{"compound": "trigonal InGaTe2", "space_group": "P3m1", "system": "biaxially strained by +2.4% in the (0001) plane", "method": "rVV10", "min. optical phonon freq. at Γ (imag. as negative) [cm-1]": 18.86}
{"compound": "CdIn2GeO6", "space_group": "R3", "method": "rMS-RPBEl", "conduction-band effective mass [m0]": 0.16}
{"compound": "tetragonal HgZnSn2Bi4", "space_group": "I-4", "method": "rev-vdW-DF2", "density of states N(E) averaged over approximately EF ± 0.2 eV [states/eV per atom]": 0.152}
{"compound": "B3 ZnO", "method": "HISS", "calculated Eg [eV]": 3.3, "experiment": "band gap 3.27 eV (zinc blende)"}